r2SCAN meta-GGA predicts that an O atom (bonded to 2 In and 1 Zn; 2.71 Å from the defect) at interstitial H (charge -1; as a hydroxyl; nearest metals Zn at 2.5 Å, In at 2.7 Å, Ga at 2.9 Å, In at 3.0 Å and In at 3.0 Å) in melt-quenched amorphous InGaZnO4 (quench rate 270 K/ps) (remark: such values missed their lab check; a learned potential made the glass; it may ionize in a larger cell; metals trap two of the electrons, and in HSE06 such forms are almost never as stable as charge +1) has a quadrupole coupling C_Q of ¹⁷O of 5.22 MHz and a field-gradient asymmetry η of 0.21.